Q: What does HSE06 give for the Ga vacancy paired with the P vacancy (V$_{\mathrm{Ga}}$–V$_{\mathrm{P}}$) in zincblende gallium monophosphide (charge -3, spin 1/2, about Cs symmetry, nucleus: P with 4 Ga at 2.34 to 2.42 Å, 5.77 Å from the atom with the most spin, mean of 2 alike)?
A: The Voronoi atomic spin population ρ is 0.034 electrons, the atomic s spin population ρ$_s$ (PAW sphere) is 0.006 electrons, the local p-channel spin population (PAW-sphere projection) is 0.015 electrons and the d contribution to the site's PAW-sphere spin magnetisation is 0.001 electrons.

Task: estimate the DD-PBE0 on HSE06 geometries result for a substitutional C impurity paired with a C interstitial defect (C$_{\mathrm{Si}}$–C$_{\mathrm{i}}$) in c-elemental silicon (charge -1, spin 1/2, about C2v symmetry, nucleus: Si with 1 C at 1.89 Å and 3 Si at 2.35 to 2.42 Å, 1.89 Å from the atom with the most spin, mean of 2 alike).
Answer: Voronoi atomic spin population ρ 0.012 electrons

Q: What does DD-PBE0 on HSE06 geometries give for O substituting for C paired with the Si vacancy (O$_{\mathrm{C}}$–V$_{\mathrm{Si}}$) in 4H-carborundum (4H polytype, charge 0, spin 1, on the hexagonal site of C and the quasi-cubic site of Si, about Cs symmetry, nucleus: Si with 4 C at 1.82 to 1.92 Å, 3.67 Å from the atom with the most spin)?
A: The Voronoi atomic spin population ρ is 0.002 electrons.

Task: estimate the PBEsol on HSE06 geometries result for Fe on Hf's site in monoclinic HfO2 in P21/c (charge 0, spin 2, about C1 symmetry, nucleus: Fe with 6 O at 1.82 to 2.26 Å, part of the defect and with the most spin) (remark: the ground state is unsure).
Answer: Voronoi atomic spin population ρ 3.294 electrons

Task: estimate the DD-PBE0 on HSE06 geometries result for a Ni interstitial defect (Ni$_{\mathrm{i}}$) in wurtzite gallium mononitride (charge +2, spin 1, about C3v symmetry, nucleus: Ga with 4 N at 1.91 to 2.01 Å and 1 Ni at 2.63 Å, 2.63 Å from the atom with the most spin, mean of 3 alike).
Answer: Voronoi atomic spin population ρ -0.002 electrons

Task: estimate the DD-PBE0 on HSE06 geometries result for C substituting for O paired with the O vacancy (C$_{\mathrm{O}}$–V$_{\mathrm{O}}$) in baddeleyite (zirconium oxide) (charge -1, spin 1/2, on the O site with 4 Zr at a mean 2.21 Å and the O site with 3 Zr at a mean 2.09 Å, about C1 symmetry, nucleus: Zr with 5 O at 2.07 to 2.32 Å and 1 C at 2.10 Å, 3.47 Å from the atom with the most spin).
Answer: Voronoi atomic spin population ρ 0.165 electrons

Task: estimate the PBEsol on HSE06 geometries result for Co substituting for Ga (Co$_{\mathrm{Ga}}$) in indium gallium zinc oxide (InGaZnO$_4$) in P2/m (Ga and Zn ordered in rows, charge +1, spin 3/2, about Cs symmetry, nucleus: Co with 5 O at 1.84 to 1.96 Å, part of the defect and with the most spin) (remark: the ground state is unsure).
Answer: Voronoi atomic spin population ρ 2.045 electrons

Task: estimate the DD-PBE0 on HSE06 geometries result for C substituting for N paired with the O vacancy (C$_{\mathrm{N}}$–V$_{\mathrm{O}}$) in sinoite (disilicon dinitride oxide) (charge +2, spin 1/2, about C1 symmetry, nucleus: Si with 1 O at 1.62 Å and 3 N at 1.71 to 1.74 Å, 4.46 Å from the atom with the most spin).
Answer: Voronoi atomic spin population ρ 0.003 electrons

Task: estimate the HSE06 result for Al substituting for Zr paired with the O vacancy (Al$_{\mathrm{Zr}}$–V$_{\mathrm{O}}$) in ordered Hf$_{0.5}$Zr$_{0.5}$O$_2$ in Pc (polar orthorhombic phase, Hf and Zr in alternate (001) planes, charge +2, spin 1/2, on the O site with 2 Hf and 2 Zr at a mean 2.19 Å, about C1 symmetry, nucleus: Hf with 6 O at 2.00 to 2.21 Å, 3.26 Å from the atom with the most spin).
Answer: Voronoi atomic spin population ρ -0.004 electrons and d contribution to the site's PAW-sphere spin magnetisation -0.003 electrons

Task: estimate the r2SCAN on HSE06 geometries result for a substitutional Cl impurity (Cl$_{\mathrm{C}}$) in diamond (carbon) (charge 0, spin 3/2, about C2v symmetry, nucleus: C with 3 C at 1.47 to 1.51 Å and 1 Cl at 1.73 Å, 3.03 Å from the atom with the most spin, mean of 2 alike) (remark: the ground state is unsure).
Answer: Voronoi atomic spin population ρ 0.291 electrons

Task: estimate the DD-PBE0 on HSE06 geometries result for the Hf vacancy (V$_{\mathrm{Hf}}$) in hafnium(IV) silicate (HfSiO$_4$) in I4$_1$/amd (charge -1, spin 1/2, about C1 symmetry, nucleus: Si with 4 O at 1.61 to 1.69 Å, 1.69 Å from the atom with the most spin) (remark: this charge is never the stable one).
Answer: Voronoi atomic spin population ρ -0.004 electrons

Q: What does PBEsol on HSE06 geometries give for Au substituting for Si (Au$_{\mathrm{Si}}$) in β-trisilicon tetranitride (charge -2, spin 1/2, about C1 symmetry, nucleus: Si with 4 N at 1.67 to 1.75 Å, 3.14 Å from the atom with the most spin)?
A: The Voronoi atomic spin population ρ is 0.013 electrons.

Q: What does DD-PBE0 on HSE06 geometries give for Fe substituting for Sn (Fe$_{\mathrm{Sn}}$) in rutile tin(IV) oxide (charge +1, spin 3/2, about D2h symmetry, nucleus: Sn with 6 O at 2.04 to 2.12 Å, 3.17 Å from the atom with the most spin, mean of 2 alike) (remark: the ground state is unsure)?
A: The Voronoi atomic spin population ρ is 0.007 electrons.

Q: What does r2SCAN on HSE06 geometries give for the O vacancy (V$_{\mathrm{O}}$) in bixbyite yttrium(III) oxide (charge +1, spin 1/2, about C1 symmetry, nucleus: Y with 5 O at 2.18 to 2.30 Å, 4.25 Å from the atom with the most spin)?
A: The Voronoi atomic spin population ρ is 0.200 electrons.

Q: What does PBEsol on HSE06 geometries give for C substituting for O paired with a H interstitial defect (C$_{\mathrm{O}}$–H$_{\mathrm{i}}$) in monoclinic gallia (charge 0, spin 1/2, on the O site with 3 Ga at a mean 1.91 Å, about Cs symmetry, nucleus: Ga with 4 O at 1.83 to 1.87 Å, 3.51 Å from the atom with the most spin, mean of 2 alike) (remark: this charge is never the stable one)?
A: The Voronoi atomic spin population ρ is 0.000 electrons.

Q: What does PBEsol on HSE06 geometries give for Ir on Si's site in α-quartz SiO2 in P3221 (charge 0, spin 3/2, about C1 symmetry, nucleus: Si with 4 O at 1.61 to 1.62 Å, 3.19 Å from the atom with the most spin)?
A: The Voronoi atomic spin population ρ is 0.012 electrons.

Task: estimate the r2SCAN on HSE06 geometries result for a vacancy of Si next to interstitial H in zinc-blende SiGe in F-43m (an ordered alloy, charge -1, spin 1, about C3v symmetry, nucleus: Si with 4 Ge at 2.40 to 2.41 Å, 6.19 Å from the atom with the most spin, mean of 6 alike).
Answer: Voronoi atomic spin population ρ 0.018 electrons

Q: What does PBEsol on HSE06 geometries give for the vacancy (V$_{\mathrm{Ge}}$) in alpha-germanium (at the measured lattice, charge -2, spin 1, about C3v symmetry, nucleus: Ge with 4 Ge at 2.45 to 2.46 Å, 4.27 Å from the atom with the most spin, mean of 3 alike) (remark: the ground state is unsure; probably depends on the cell's size; sensitive to the k-mesh)?
A: The Voronoi atomic spin population ρ is 0.021 electrons.

Q: What does r2SCAN on HSE06 geometries give for Si substituting for N (Si$_{\mathrm{N}}$) in wurtzite aluminium nitride (charge +2, spin 3/2, about C3v symmetry, nucleus: Si with 4 Al at 2.39 to 2.42 Å, part of the defect and with the most spin)?
A: The Voronoi atomic spin population ρ is 1.419 electrons.